Calculated properties

crystal, space group, system, method, remark, result
initially clean asymmetric-dimer Si(100)-p(2×2) with HBr added to a coverage of 3.4 × 10¹⁴ cm⁻², -, "recoil ejection of SiBr from the surface, kick along the outward normal to the group SiBr as a whole, which has 3 Si-Si bonds to the surface and whose Si lies 2.07 Å below the highest atom, 1.18 nm² cell at 0 K, one trajectory after a recoil of 19.03 eV", r2SCAN molecular dynamics, -, ΔE_pot(t = 72.39 fs) 8.41 eV; ΔE_pot(t = 84.35 fs) 9.27 eV; ΔE_pot(t = 96.89 fs) 9.86 eV; ΔE_pot(t = 109.94 fs) 10.25 eV; ΔE_pot(t = 123.14 fs) 10.32 eV
amorphous ternary oxide containing gallium and zinc in a mole ratio of 1 to 2, -, "Zn atom (bonded to 5 O; 3.99 Å from the defect) at an O vacancy (charge 0; the missing O was bonded to 1 Ga and 3 Zn; nearest metals Zn at 1.4 Å, Ga at 1.7 Å, Zn at 1.9 Å, Zn at 2.4 Å and Zn at 3.4 Å)", r2SCAN, not checked against measurements; a learned potential made the glass; with the core hole its sign may differ, Zn 1s XPS binding energy shift (initial-state approximation) referenced to the mean of all Zn sites in the defect-free film -0.32 eV; initial-state Zn 1s core-level binding energy shift relative to the same atom in the defect-free structure 0.16 eV
"AlN(0001), with three F for every four top Al atoms", -, "surface Al atom (bonded to 3 N, and to S of the adsorbate; 1.8 Å below the adsorbate-free surface's top heavy atom) beside intact adsorbed EtSH, coverage 1.00 per nm²", r2SCAN ΔSCF on r2SCAN+rVV10 geometries, "its lab check passed, but had no case like this; the slab has an unscreened polarization field; the slab's own field lowers the top's lines by roughly 0.55 eV against the substrate's; a bond of the surface opens", Al 2p3/2 binding energy shift relative to the substrate peak 0.03 eV; Al 2p3/2 BE shift from the substrate line (initial-state part only) 0.02 eV
wolfram, Im-3m, Ca in solid solution, RPBE on r2SCAN geometries, the same calculation in r2SCAN missed its lab check on differences between solutes, "equilibrium activation energy for diffusion by the vacancy mechanism, relative to its most stable site 4.52 eV"
hydroxyl-covered anatase TiO2(001) with a terminal OH density of 4.7 × 10¹⁴ cm⁻², -, "O atom (in C2H3O2; bonded to C, and to Ti of the surface) of the adsorbed product of the step OH* + AcOH → OAc* + H2O, coverage 0.78 per nm²", HSE06 ΔSCF on r2SCAN+rVV10 geometries, not checked against measurements; the real surface's full reconstruction is left out; the product may have lower forms, "E_B(O 1s) − E_B(O 1s, O bonded to C in AcOH gas) -0.77 eV"
Al(CH3) adsorbed on Al-terminated γ-TiAl(110) precovered with 15.3 Al per nm², -, 1.37 nm² cell, rev-vdW-DF2, -, q_Bader(ads) 0.06 e; ΔΦ_ads 0.02 eV; highest unscaled harmonic adsorbate frequency ω_max 3012 1/cm
amorphous SiO2 on amorphous InGaZnO4 (model 2), -, "interstitial H (charge +1; 2.8 Å into the amorphous SiO2 from the interface; nearest its centre are H at 0.0 Å, O at 1.0 Å and Si at 2.3 Å) in a stack", PBEsol on HSE06 geometries, atoms' shifts narrowly missed their lab check; one small model of the interface, "initial-state ΔBE(O 1s) due to the defect (single atom, 2nd highest ΔBE of 3 site types 3.1 Å from defect center) 0.60 eV; defect-induced chemical shift of the oxygen 1s binding energy (initial state, one atom, highest value among 3 environments at 3.1 Å from the defect centre) 0.85 eV; change in initial-state O 1s binding energy caused by the defect at one atom 3.3 Å from its centre 0.50 eV; change in initial-state O 1s binding energy caused by the defect at one atom 3.4 Å from its centre 0.78 eV; change in initial-state Si 2p binding energy caused by the defect at one atom 3.4 Å from its centre 0.56 eV; change in initial-state Si 2p binding energy caused by the defect at one atom 3.6 Å from its centre 0.41 eV"
amorphous In-Ga-Zn oxide (In:Ga:Zn = 2:3:1), -, "O atom (neighbours Ga at 1.89 Å (which has 5 O), Zn at 1.99 Å (5 O), In at 2.07 Å (3 O); 2.92 Å from the defect) at an O vacancy holding one H (charge 0; as H on metal; the missing O was bonded to 1 In and 2 Ga; nearest metals Ga at 1.8 Å, Ga at 2.0 Å, In at 2.5 Å, In at 2.6 Å and Ga at 3.5 Å)", LAK on r2SCAN geometries, a learned potential made the glass; it may ionize in a larger cell; this form is never the stable one in HSE06, s-channel spin population in the atom's projector augmented-wave sphere 0.007 electrons; spin-up minus spin-down p occupancy of the atom's PAW sphere 0.035 electrons
rutile SnO2, P42/mnm, "Nb on Sn's site next to Zn on Sn's site, charge +1, spin 1, about C1 symmetry, nucleus: Nb with 6 O at 1.83 to 2.10 Å, part of the defect, 4.89 Å from the atom with the most spin", PBEsol on HSE06 geometries, transition-metal guests' couplings missed their lab check; not a gapped ground state in this method, isotropic part of the ⁹³Nb hyperfine tensor -1.30 MHz; axial part (A∥ − A_iso)/2 of the niobium-93 hyperfine tensor 0.13 MHz
adsorbed BH3 on Ir(111) with preadsorbed B at 21.3 atoms/nm², -, 1.03 nm² cell, r2SCAN+rVV10//rev-vdW-DF2, "the same calculation in rev-vdW-DF2 missed its lab check on clean surfaces; the surface itself rearranges; the layer rearranges into a higher form than its reference, and a lower one may exist; the search may have missed a lower arrangement of the layer", coverage-induced change in adsorption energy from the clean surface (positive if weaker) 0.66 eV
protonolysis reaction Nb(CH3)3Cl2(g) + HCOOH(g) → Nb(HCOO)(CH3)2Cl2(g) + CH4(g), -, -, CCSD(T)//ωB97X-D3(BJ), "the same calculation in ωB97M-V missed its lab check on activation energies; its basis overbinds saddles with such heavy atoms, so the barrier is probably too low", enthalpic barrier at 298 K from infinitely separated reactants along the singlet reaction path 4.1 kJ mol⁻¹
aluminium, Fm-3m, "tantalum atoms randomly occupying aluminum lattice sites, 12.0 per 100 lattice sites", PBEsol, -, "rms displacement u_rms of atoms from their lattice sites 0.08 angstrom; ε₁,max over all cells, relative to the perfect crystal at equal volume, ±2 points 0.8 %"
wurtzite gallium mononitride, -, "defect pair of Ga-site B and N-site P, charge +1, spin 1/2, about Cs symmetry, nucleus: Ga with 3 N at 1.92 to 1.93 Å and 1 P at 2.25 Å, 2.25 Å from the atom with the most spin, mean of 2 alike", DD-PBE0 on HSE06 geometries, this charge is never the stable one, C_Q(⁶⁹Ga) 9.52 MHz; N↑ − N↓ in the atom's Voronoi cell 0.011 electrons
cobalt disilicide, Fm-3m, "K diffusion via vacancies, on Si's site, paired with a vacancy of Si", optB86b-vdW on r2SCAN geometries, not checked against measurements; the host rearranges differently round the pair and the lone vacancy, "E_b(solute–vacancy), with E_b > 0 for attraction 3.50 eV"
Si3Ge (space group P-4m2) in which C replaces 1.56% of the Ge atoms (1.9×10²⁰ cm⁻³), -, "ordered alloy, periodic array of neutral dopants, at the undoped r2SCAN lattice, no spin-orbit coupling", LAK on r2SCAN geometries, not checked against measurements, number of free charge carriers in the host bands per impurity atom 0.00
N out-diffusion at Si-terminated IrSi(011), -, "axes b < a < c, the most weakly bound atom of an adsorbed layer of 5.1 N atoms/nm² (4 per cell), with the others left on the surface, from its most stable site up to 2.15 Å deep to that on the surface", BEEF-vdW on rescaled rev-vdW-DF2 geometries, "not checked against measurements; the layer reconstructs the surface, and other reconstructions may be lower; a whole plane shifted sideways, so it may depend on the slab's size; metastable, as a structure with another adatom moved lies lower; the saddle leads to a state with another adatom moved", overall barrier height excluding zero-point energy 1.38 eV
"silanol-terminated SiO2 (α-cristobalite, (101) face) with 4.9 single ≡Si–OH sites per nm²", -, "C atom (in C6H17N3Zr; bonded to 3 H and N; one of 5 alike) of the adsorbed product of the step O-Zr(NMe2)3* + O → O-Zr(NMe2)2(NMeCH2)* + OH (earlier: Zr(NMe2)4 binds at O-H and loses NMe2 as HNMe2), coverage 0.61 per nm²", r2SCAN ΔSCF on r2SCAN+rVV10 geometries, "its lab check passed, but had no case like this; the product may have lower forms", binding energy E_b of the carbon 1s level with respect to the vacuum level of the surface without adsorbates (calibrated to one measured line) 290.72 eV
unsupported (001) nanosheet comprising 6 cationic layers of m-Hf0.5Zr0.5O2 (P21/c), -, "Hf and Zr in alternate planes, 2×1 cell, bare, doped with 1 Si for Hf per 53 Å² cell, dopants in the outermost cation layer at the face with the lower vacuum level before doping", r2SCAN on r2SCAN+rVV10 geometries, not checked against measurements; includes a lasting rearrangement of the host, "E_sol (α-cristobalite in, m-HfO2 out) -0.362 eV per Si; dopant-induced change in the vacuum energy difference across the slab (surface with higher E_vac before doping minus the opposite surface) -0.79 eV"
monoclinic gallia, -, "defect pair of Ga-site Fe and Ga-site Zn, charge 0, spin 2, on the Ga site with 4 O at a mean 1.84 Å and the Ga site with 6 O at a mean 2.00 Å, about C1 symmetry, nucleus: Fe with 6 O at 1.75 to 2.13 Å, part of the defect and with the most spin", PBEsol on HSE06 geometries, "transition-metal guests' couplings missed their lab check; the orbital term is left out, and may be large", isotropic component of the ⁵⁷Fe A tensor -14.7 MHz; axial component T of the ⁵⁷Fe hyperfine tensor (A∥ = a_iso + 2T) -4.12 MHz
4H-SiC (P63mc) at a substitutional V doping level of 7.6×10²⁰/cm³ (1.56% of Si lattice sites), -, "periodic array of neutral dopants, site beside 4 C (quasi-cubic), at the undoped r2SCAN lattice, site symmetry m, no spin-orbit coupling", LAK on r2SCAN geometries, "not checked against measurements; another form is close in energy, and other methods may prefer it", M_tot per dopant 1 μ_B; local magnetization on V 0.99 μ_B; moment carried by the atoms neighbouring vanadium -0.09 μ_B
Zn2SnO4 (P4122) with Zr on 3.12% of the Zn sites (7.7×10²⁰ cm⁻³), -, "periodic array of neutral dopants, site beside 6 O, at the undoped r2SCAN lattice, site symmetry 2", r2SCAN, "not checked against measurements; another form is close in energy, and other methods may prefer it", "SOC-induced change in E_F − E_CBM (undoped host, rigid-band approximation, same electron concentration) 0.000 eV"
interstitial H in amorphous In-Ti-O with an In/Ti atomic ratio of 5/1, -, "155-atom sample no. 4, Fermi level at the conduction band minimum, against ½H2", HSE06 (relaxed in HSE06), "a learned potential made the glass; the activation energy is too high, to judge by measurements on In-Ga-Zn oxides", "formation plus migration energy for long-range diffusion, from the lowest-energy site, charge state +1 0.39 eV"
gas-phase insertion reaction of SiCl2 with Sn(CH3)4 giving Sn(SiCl2CH3)(CH3)3, -, -, transition-state theory with Eckart tunneling on r2SCAN-D4//ωB97X-D3(BJ), the same calculation in ωB97M-V missed its lab check on rates; may be far slower at low pressure, log10 of the high-pressure-limit rate constant (cm³ molecule⁻¹ s⁻¹) at 100 °C -19.3; log10 of the high-pressure-limit rate constant (cm³ molecule⁻¹ s⁻¹) at 200 °C -18.3; log10 of the high-pressure-limit rate constant (cm³ molecule⁻¹ s⁻¹) at 300 °C -17.6; log10 of the high-pressure-limit rate constant (cm³ molecule⁻¹ s⁻¹) at 400 °C -17.1
In on As's site near the interface of HfO2 on In-terminated InAs(001), -, "5.0 Å into the InAs from interface 2, the lower cation-terminated (001) face of InAs against HfO2, at a site bonded to 4 In", r2SCAN, one site in one model; includes a wider rearrangement of the stack; the same calculation in HSE06 missed its lab check, "disproportionation energy U_eff for 2 D^q → D^(q+1) + D^(q−1), q = +2 0.21 eV"
S vacancy with added F near the interface of h-BN on monolayer MoS2, -, 1.5 Å into the monolayer MoS2 from interface 1, r2SCAN+rVV10, one site in one model; includes a wider rearrangement of the stack; a broken-symmetry spin state; not checked against measurements, "detachment energy of fluorine as a free atom, with the charge state staying at -1 4.05 eV; passivation energy relative to a free F atom (positive for binding), E_F at the conduction-band edge of monolayer MoS2 4.13 eV"
α-aluminium oxide, -, "defect pair of Al-site Y and Al-site Zr, charge 0, spin 1/2, about C3 symmetry, nucleus: Al with 6 O at 1.82 to 1.99 Å, 2.91 Å from the atom with the most spin, mean of 3 alike", DD-PBE0 on HSE06 geometries, the isotropic part lacks core polarization, ²⁷Al isotropic hyperfine coupling constant 4.88 MHz; axial part b of the aluminum-27 hyperfine interaction (A∥ = A_iso + 2b) 0.49 MHz
titanium disilicide, P6_222, "decohesion between adjacent (0001) planes, C40 structure, cut between atomic planes 2.19 Å apart, with Ti and Si outermost on both sides", r2SCAN+rVV10 on r2SCAN geometries, not checked against measurements, "Griffith work of fracture after relaxation in a 1×1 in-plane cell (both fracture surfaces together) 4.21 J m-2; ideal work of separation W_sep to create two unrelaxed surfaces 4.28 J m-2; ideal cleavage strength (rigid separation, estimated at the opening where the r2SCAN stress peaks) 32.8 GPa"
molybdenum(IV) sulfide, -, "Mo primary knock-on atom (PKA), 2H polytype, bonded to 6 S, 150-atom cell at 0 K, at r2SCAN+rVV10's lattice, kicked about 3° off [10-10], 65° from pointing at a bonded neighbour, on a line that passes 1.4 Å from the Mo atom 2.8 Å ahead, one trajectory after a recoil of 51.4 eV", HSE06 on r2SCAN geometries, not checked against measurements, "highest potential energy of any trajectory frame, referenced to the ideal crystal 42.94 eV"
amorphous MgAl2O4, -, one H2 molecule, r2SCAN on r2SCAN+rVV10 geometries, not checked against measurements; a learned potential made the glass, "solution energy at the most stable site (relative to the free gas, negative if bound, median of 5 cells) 0.24 eV"
"CH2CCH2* → CH2CCH* + H* step on the (001) face of Al/Cu-terminated η2-CuAl, indexed with b < c < a", -, -, rev-vdW-DF2, -, "r(C···H) of the scissile bond in the transition structure 1.75 angstrom; abs(ν_imag) at the TS, rigid slab 460 1/cm; net adsorbate charge at the transition state from Bader analysis -2.03 e; zero-point energy correction to the forward activation energy -0.20 eV"
the reaction SiHCl3* → SiCl3* + H* on Si-terminated PtSi(011) (axes b < a < c) precovered with 3.8 CH2CHCH2 per nm², -, 1.58 nm² cell, harmonic transition-state theory on rev-vdW-DF2, "this method missed its lab check on clean surfaces' barriers; the barrier may be too high, as the path starts above the reactants' lowest state; may be too fast, as any rise to the separated fragments isn't counted", "log10 of the forward rate coefficient in s⁻¹ at 200 °C 2.5; log10 of the forward rate coefficient in s⁻¹ at 300 °C 4.2; log10 of the forward rate coefficient in s⁻¹ at 400 °C 5.4; log10 of the reactive sticking probability at 300 °C, assuming no blocking by the layer -8.5"
"Si-Si bond breaking in Si(OH)2-Si by F⁻/NH4⁺ in water, edge site, ten-atom Si cage with H termination, (100)-face cluster model", -, "3 further explicit waters, etchant at 1 mol/L, its parts already together, associative path", ωB97M-V/SMD//B3LYP-D4, this method missed its lab check, "Gibbs free energy of association of the separated reactants into the reactant complex at 25 °C 10.2 kJ mol⁻¹; Gibbs free energy change at 25 °C from the separated reactants to transition state 1 (Si-F bond-forming step) 33.2 kJ mol⁻¹; free-energy difference at 25 °C (first intermediate, an adduct, minus separated reactants) 21.6 kJ mol⁻¹; ΔG(separated reactants → TS2) for Si–Si bond cleavage at 25 °C 27.8 kJ mol⁻¹; ΔG(separated reactants → Int2) at 25 °C, with the bond cleaved and a new substituent on the central atom 11.0 kJ mol⁻¹; Gibbs free energy change at 25 °C from the isolated reactants to the third transition state (transfer of hydrogen) 23.9 kJ mol⁻¹"